| Crystal | Space group | Case | Method | Remark | Result |
|---|---|---|---|---|---|
| Ag3Pd | Pm-3m | on the lattice of Ag3Cu | r2SCAN+D3(BJ) | doubtful | density of states within about 0.2 eV of the Fermi level 0.240 states/eV per atom; mean Fermi velocity 10.07 10⁵ m/s |
| WMoPt4 | P4/mmm | +1.6% uniaxial strain along [001] | TPSS | - | density of states within about 0.2 eV of the Fermi level 0.680 states/eV per atom; uniaxial stress, positive in tension 4.868 GPa |
| Al3Ca3Ga2Zn | #189 | - | HSE06 | - | density of states within about 0.2 eV of the Fermi level 0.314 states/eV per atom |
| RuY3Zn2 | #123 | - | PBEsol | - | density of states within about 0.2 eV of the Fermi level 0.842 states/eV per atom; shear modulus (Hill average) 38.79 GPa; Young's modulus (Hill average) 100.3 GPa; elastic constant C11 134.9 GPa; elastic constant C12 60.72 GPa; elastic constant C13 58.32 GPa |
| C3Hf3Mo2Ti | #156 | - | LDA | - | density of states within about 0.2 eV of the Fermi level 0.981 states/eV per atom |
| CuMnP2Sr | #119 | - | PBEsol | not the ground state | density of states within about 0.2 eV of the Fermi level 0.703 states/eV per atom; spin polarisation near the Fermi level -31.00 %; shear modulus (Hill average) 38.67 GPa; Young's modulus (Hill average) 96.25 GPa; elastic constant C11 137.4 GPa; elastic constant C12 33.31 GPa |
| AgAu3Bi2 | #139 | - | OFR2 | - | density of states within about 0.2 eV of the Fermi level 0.420 states/eV per atom |
| Ba2Cd2As2O | I4/mmm | - | PBEsol | - | density of states within about 0.2 eV of the Fermi level 0.147 states/eV per atom; shear modulus (Hill average) 23.35 GPa; Young's modulus (Hill average) 60.08 GPa; elastic constant C11 90.39 GPa; elastic constant C12 50.15 GPa; elastic constant C13 18.86 GPa |
| BaRhAu2 | R-3m | on the lattice of BaRhCu2 | HSE03+SOC | - | density of states within about 0.2 eV of the Fermi level 0.541 states/eV per atom; mean Fermi velocity 4.746 10⁵ m/s |
| CoSi2Al6 | P-62m | on the lattice of CoGa2Al6 | r2SCAN | - | density of states within about 0.2 eV of the Fermi level 0.333 states/eV per atom |
| N4Nb2TaTi | #156 | same cell size and shape as TaNb2VN4 | HSE06 | - | density of states within about 0.2 eV of the Fermi level 0.218 states/eV per atom |
| BMgRh3 | #194 | - | TASK | - | density of states within about 0.2 eV of the Fermi level 0.733 states/eV per atom |
| Ba2Cd3Ge4Mg | #21 | - | LAK | doubtful | density of states within about 0.2 eV of the Fermi level 0.251 states/eV per atom |
| Au2BiCa2P | #156 | under 4 GPa | r2SCAN | - | density of states within about 0.2 eV of the Fermi level 0.080 states/eV per atom |
| rock salt scandium monosulfide | - | -2.25% strain along [001], no Poisson relaxation | r2SCAN | - | density of states within about 0.2 eV of the Fermi level 0.497 states/eV per atom; mean Fermi velocity 7.635 10⁵ m/s; energy relative to the unstrained cell 8.117 meV/atom; uniaxial stress, positive in tension -6.773 GPa |
| Nb6RuSn | #200 | - | r2SCAN+SOC | - | density of states within about 0.2 eV of the Fermi level 0.795 states/eV per atom |